First-principles data

We ran r2SCAN with HSE06 band edges on $\mathrm{S_{Cl}}$ in BaCl$_{2}$·H$_{2}$O (space group Pnma) (4c position, (x, y, z) = (0.38, 0.25, 0.83), growth chemical potentials minimizing the defect's E$_{form}$) (remark: further charges may be stable) and found that its formation energy with Fermi level in mid gap is 2.53 eV.
When a CoSF(001) slab (space group P2/m) (outermost layer S, subsurface Co, from the bulk band edges) is calculated with r²SCAN, the electron affinity is 4.45 eV.
When Mg$_{4}$Ir$_{7}$As$_{6}$ (space group Im$\bar{3}$m) is calculated with r²SCAN, the formation energy is -0.50 eV per atom.
We ran r²SCAN on monoclinic Ni$_{3}$Se$_{4}$ and found that its magnetic moment is 0.06 μB per atom.
When a SrIrGe$_{3}$(100) slab (space group I4mm) (outermost layer SrIrGe$_{3}$, subsurface SrIrGe$_{3}$) is calculated with r²SCAN, the work function is 3.90 eV.
When $\mathrm{V_{La}}$ in RbLaW$_{2}$O$_{8}$ (space group C2/m) is calculated with r2SCAN with HSE06 band edges (remark: further charges may be stable), the unpaired electrons (charge +3) is 2, the unpaired electrons (charge +1) is 2, the unpaired electrons (charge -2) is 1 and the unpaired electrons (charge -3) is 0.00.
We ran HSE06 on a BaAl$_{2}$O(BO$_{3}$)$_{2}$(01$\bar{1}$2) slab (space group R32) (outermost layer B, subsurface O, from the bulk band edges) and found that its electron affinity is 0.21 eV.
When a zircon-type LaVO$_{4}$(100) slab (outermost layer O, subsurface LaVO$_{2}$, from the bulk band edges) is calculated with r²SCAN, the ionization energy is 7.60 eV.
We ran r2SCAN with HSE06 band edges on $\mathrm{Cr_{Hf}}$ in polar orthorhombic HfO$_{2}$ (space group Pca2$_{1}$) and found that its transition level above valence band (+2/+1) is 0.93 eV, its transition level below conduction band (+2/+1) is 5.16 eV, its transition level above valence band (+1/0) is 1.38 eV, its transition level below conduction band (+1/0) is 4.70 eV, its transition level above valence band (0/-1) is 1.95 eV and its transition level below conduction band (0/-1) is 4.14 eV.
When the (010) surface of Ba3AlO4F (space group Pnma) (ending in Ba over O) is calculated with r²SCAN, the tensile surface stress averaged over directions is 1.4 N/m.
When the (011) surface of Co4Ir5 (space group Immm) (ending in CoIr2 over Co2Ir) is calculated with r²SCAN, the work function is 5.21 eV.
When a self-trapped hole in Ca$_{2}$LaNbO$_{6}$ (space group Pc) is calculated with r²SCAN, the trapping energy is 0.72 eV, the level above valence band is 2.06 eV and the distortion energy is 1.34 eV.